Crystal, System, Functional, Remark, Result
low-cristobalite SiO₂(101) with 4.9 single silanol groups per square nanometre, "reaction O-H* + V(NEtMe)4 → O-V(NEtMe)3* + HNEtMe (first ligand exchange), surface supercell of 1.63 nm²", r2SCAN+rVV10, this method missed its lab check on barriers; a barrierless path may exist; a higher saddle may lie on the way; other bonds change too; the saddle covers only a later part of the step; the saddle covers only part of the step, backward barrier from the adsorbed products 0.79 eV
"Ge(100)-(2×1), with one Br on each dimer atom", "etch step (*Ge)GeBr3 + HBr(g) → *GeH + GeBr4(g) (HBr breaking the last Ge-Ge back bond; once the site has reacted with 2 Br2), 1.28 nm² cell", HSE06-D3(BJ)//r2SCAN+rVV10 with a ωB97M-V cluster correction, r2SCAN+rVV10 missed its lab check on barriers; a barrierless path may exist; a higher saddle may lie on the way; includes the strain of a crowded layer; may include the relief of strain in an etched pit; other bonds change too; the saddle covers only a later part of the step; the saddle covers only part of the step, backward barrier from the surface-bound products 2.59 eV